Calculated properties

Within r2SCAN+rVV10, a freestanding (001)-oriented Hf0.5Zr0.5O2 thin film 6 cation layers thick, cut from the ferroelectric orthorhombic Pca2_1 phase (polar axis c, Hf and Zr in alternate planes, with 1 × (O replaced by N on the positive face and H⁺ added on the negative face) per 26 Å² cell) (remark: not checked against measurements) is found to have an average bond length of 2-fold coordinated O at the negative polar surface of 2.01 Å, an average Bader charge of O bonded to 2 cations at the negative polar face of -1.24 e, an average bond length of 3-fold coordinated O at the negative polar surface of 2.17 Å, an average Bader charge of O bonded to 3 cations at the negative polar face of -1.35 e, a d_avg(OH–cation) for 2-fold coordination at the negative polar surface of 2.18 Å and a mean net charge from Bader analysis of OH with 2 cation neighbours on the polarisation's negative face of -0.68 e.
Within r2SCAN+rVV10, a free-standing (110) film of 8 cation layers cut from polar orthorhombic (Pca21) HfO2 (polar axis c, at +1.5% biaxial strain, bare) (remark: not checked against measurements) is found to have a ⟨M–O⟩ bond length of 2-coordinated surface O atoms of 2.00 Å, an avg. Bader charge of surface O (CN = 2) of -1.26 e, a ⟨M–O⟩ bond length of 3-coordinated surface O atoms of 2.12 Å and an avg. Bader charge of surface O (CN = 3) of -1.31 e.
Within r2SCAN+rVV10, a free-standing (111) film of 5 cation layers cut from polar orthorhombic (Pca21) ZrO2 (polar axis c, with 1 × (F⁻ added on the positive face and H⁺ added on the negative face) per 46 Å² cell) (remark: not checked against measurements) is found to have an average bond length of 2-fold coordinated O at the negative polar surface of 2.01 Å, an average Bader charge of O bonded to 2 cations at the negative polar face of -1.28 e, an average bond length of 3-fold coordinated O at the negative polar surface of 2.16 Å, an average Bader charge of O bonded to 3 cations at the negative polar face of -1.34 e, an average bond length of 4-fold coordinated O at the negative polar surface of 2.19 Å and an average Bader charge of O bonded to 4 cations at the negative polar face of -1.34 e.